When In2Cr3F8 in P-1 is calculated with HSE06, the high-frequency dielectric constant ε_∞ is 3.45, the index of refraction is 1.86, the optical birefringence is 0.451, the R (below E_g) is 0.090 and the α_el is 23.5 Å³ per formula unit.